Computed values

Formula	Space group	System	Theory	Remark	Result
amorphous multicomponent oxide with In, Ga and Zn cations in a mole ratio of 1:2:1	-	Ga atom (bonded to 4 O; to 5 O without the defect; 2.10 Å from the defect) at an O vacancy (charge +2; the missing O was bonded to 2 Ga and 2 Zn; nearest metals Ga at 2.1 Å, Zn at 2.2 Å, Zn at 2.5 Å, Ga at 2.6 Å and Ga at 3.4 Å)	r²SCAN	not checked against measurements; a learned potential made the glass; without the cell's charged background, about 0.2 eV higher per unit of positive charge; with the core hole its sign may differ	initial-state Ga 1s binding energy relative to the average for gallium in the defect-free film 0.38 eV; Ga 1s binding energy shift in the initial-state approximation, relative to the same atom without the defect 0.70 eV
rutile TiO2	P42/mnm	Os on Ti's site, net spin 1 μB at charge +3 and 2 μB at charge +2	DD-r2SCAN	depends on the cell's size; such values missed their lab check	emission bandwidth at 0 K for electron capture by a center of charge +3 0.47 eV
baddeleyite-type HfO2	-	C-on-O substitution neighboring a Ti-on-Hf substitution, charge -2, on the O site with 4 Hf at 2.14 to 2.25 Å, atom: C with 1 Ti at 1.91 Å and 3 Hf at 2.17 to 2.21 Å, part of the defect	HSE06 ΔSCF on r2SCAN geometries	such values missed their lab check	C 1s core-level shift with respect to the carbon interstitial in the +4 charge state -11.99 eV
solution-phase reaction SiF3(NHBH2) + H3PO4 → BH2(NH2) + SiF3(OP(O)(OH)2) with water as the solvent	-	undissociated molecules at 1 mol/L in pure water, no explicit solvent	LC-ωPBE-D3(BJ)/SMD//B3LYP-D4	checked against only a few measurements	reaction free energy at 25 °C -30.2 kJ mol⁻¹
interstitial O near the interface of amorphous Hf0.5Zr0.5O2 on amorphous SiO2	-	1.2 Å into the amorphous Hf0.5Zr0.5O2 from interface 1, bonded to 3 Zr at charge +1, bonded to 3 Zr at charge -2	HSE06	one site in one model; includes a wider rearrangement of the stack; the defect moves or rebonds away from this site; not converged with the cell's size; this method missed its lab check; includes rebonding	mass-weighted structural difference between the equilibrium geometries in charge states 0 and -2 11.1 amu^½ Å
uncovered (110) face of tungsten	-	O atom (in C11H10Co2O5; bonded to C, and to 3 W of the surface) of the adsorbed product of the step CCTBA → CO* + C11H10Co2O5* (CCTBA dissociates at its Co-C bond), coverage 0.88 per nm²	r2SCAN on r2SCAN+rVV10 geometries	the product may have lower forms	Bader atomic charge q(O) in the electronic ground state -1.17 e; Bader charge of O with the core hole (hole charge included) -0.78 e; change in adsorbate Bader electron population from the ground state to the core-hole state (overestimates electron transfer) 0.81
wurtzite AlN	P63mc	Mn on Al's site, charge -1, spin 5/2, about C3v symmetry, nucleus: N with 3 Al at 1.84 to 1.85 Å and 1 Mn at 2.06 Å, 2.06 Å from the atom with the most spin, mean of 3 alike	r2SCAN on HSE06 geometries	-	¹⁴N nuclear quadrupole coupling constant 0.12 MHz; atomic spin population (Voronoi partitioning) 0.084 electrons
bulk ZnSe (F-43m) in which 3.12% of the zinc sites are occupied by lithium (impurity density 6.9×10²⁰ cm⁻³)	-	periodic array of neutral dopants, at the undoped r2SCAN lattice, no spin-orbit coupling	LAK on r2SCAN geometries	the same calculation in HSE06 missed its lab check	calculated change in the gap between the host-like VBM and CBM on doping 0.051 eV
amorphous SiO2 with an areal OH density of 4.1 groups/nm²	-	reaction O-Si(OMe)3* + H2O → O-Si(OH)(OMe)2* + MeOH (co-reactant's ligand exchange; following O-H* + Si(OMe)4 → O-Si(OMe)3* + MeOH; the grafted Si is bonded to one O of the surface), 1.45 nm² cell	ωB97M-V//r2SCAN+rVV10 with a CCSD(T) cluster correction	not checked against measurements; one patch of a glass that a learned potential made	reactant adsorption energy (negative if bound) -0.43 eV; reaction energy from separated reactants to separated products 0.29 eV; pre-desorption reaction energy, from separated reactants to adsorbed products -0.04 eV; ΔE_des of the gaseous product 0.34 eV
bixbyite In2O3	Ia-3	Pt on In's site, S6-symmetric In site, charge +2, 1 unpaired electron	HSE06	-	on-site spring constant k_min of platinum in the most compliant direction 34.9 eV/Å²; intermediate principal on-site spring constant k_mid of platinum 46.8 eV/Å²; on-site force constant of Pt along the stiffest direction 51.3 eV/Å²
Ir(111) with one fcc-bound O atom per four top-layer Ir atoms (2×2 periodicity)	-	C atom (bonded to 3 H and B; one of 3 alike) of intact adsorbed BMe3, coverage 0.98 per nm²	r2SCAN ΔSCF on r2SCAN+rVV10 geometries	not checked against measurements	core-level C 1s binding-energy shift (relative to C bonded to 3 H and B in gaseous BMe3, after adding the adsorbate-free surface's work function) -2.30 eV; initial-state part of the C 1s shift (relative to C bonded to 3 H and B in gaseous BMe3, after adding the adsorbate-free surface's work function) -0.08 eV; final-state (screening) part of the C 1s shift (relative to C bonded to 3 H and B in gaseous BMe3, after adding the adsorbate-free surface's work function) -2.22 eV
Ta	Im-3m	kink in the step along [001] on the (110) surface, unreconstructed, from the vicinal (10 5 -1) surface with kinks 8.2 Å apart and terraces 7.0 Å wide, for the Ta atom with 9 neighbours within 3.41 Å	GGA-PBEsol	-	z − z_bulk (z along the outward normal of the vicinal surface) -0.16 angstrom; average change from bulk in the lengths of bonds to neighboring atoms -2.2 %; centre of gravity of the occupied d states referenced to the Fermi energy -1.58 eV